Computed values

HfSiC2 in P3m1; GLLB-SC; me* 0.69 m_e
cadmium chloride (CdCl2) in Ibam; GGA-PBEsol; me* 0.41 m_e
ordered Ge1.5Si1.5N4 in Pm, (100) in-plane biaxial strain of -1.5%; GGA-PBEsol; me* 0.39 m_e
ZrSi2O6 in C222; LDA; me* 0.61 m_e
ordered LiTa0.5Nb0.5O3 in R3; GLLB-SC (remark: doubtful); me* 1.80 m_e
Sr2ZrSnO6 in I4/m; PW91; me* 0.52 m_e
Mg2Zn2S3Se in P3m1, +2.4% biaxial strain in the (10-10) plane, other dimensions held; BLYP+D3; me* 0.19 m_e
BaSnO2 in P4mm; SCAN; me* 0.50 m_e